First-principles data

FeSbP in Pmn21, No. 31 / r2SCAN / formation energy per atom -0.06 eV/atom